Simulation summary

Au6Cu7 (space group R-3m, #166), (10-11) surface, 4.2 Å thick / DFT-HSE06 / electron work function: 4.79 eV
N3Ti2Zr (space group P-3m1, #164), manganese at the titanium position (site 1 of 2), 25% Mn doping / DFT-HSE06 / net spin magnetization integrated over the cell: 1.166 μB / maximum spin magnetic moment on a single atom: 1.179 μB
CoGaMnPt, (110) film, approximately 8 Å thick, with Fe on the outermost Co sites / DFT-r2SCAN / magnetic moment: 1.58 μB/atom
AsGe2P3Zn2 (space group C2, #5) / DFT-PBEsol / shear sound speed (polycrystalline): 3.260 km/s / Debye temperature from elastic wave velocities: 394.4 K
As2BaIr (space group Cmcm, #63), (001) surface, 6.8 Å thick / HSEsol (remark: doubtful: it includes the strain energy of another functional's geometry) / surface energy γ: 0.88 J m⁻²
In2O8SnTe (space group Cmmm, #65), aluminum at the tin position, sublattice concentration 1/4 / DFT-r2SCAN / a-axis lattice constant: 6.639 Å / b lattice parameter: 6.940 Å / cell parameter along the c axis: 6.370 Å / average nearest-neighbor distance at the 6-coordinate dopant site: 1.970 Å / ΔV/V (per-atom volumes): -1.279 %
Cd3SSeTe (space group P63mc), (10-10) surface, 7.5 Å film / DFT-r2SCAN / calculated minimum direct band gap: 1.394 eV
Hf2MgS4 (space group C2/m, #12) / DFT-HSE06 / electronic density of states near the Fermi level (within about 0.2 eV): 0.298 states/eV per atom
CaCu4MgP4Sr2 (space group C2/m, #12) / PET-OMAD-S (machine-learned potential) / bulk elastic modulus: 75 GPa
Ga4InPSb4 (space group R3m, #160) / v2-sregTM / electronic density of states near the Fermi level (within about 0.2 eV): 0.051 states/eV per atom
Ge4HfTi (space group Amm2, #38), (010) surface, 5.6 Å thick / vdW-DF2 (remark: doubtful: the cells may differ in a second way, such as a distortion that only some of them made, so their differences needn't come from the stated change) / electron work function: 4.69 eV
Ti5In4Al (space group P4/mmm), (101) surface, 5.8 Å film / HSEsol / calculated VBM–CBM gap: 0.00 eV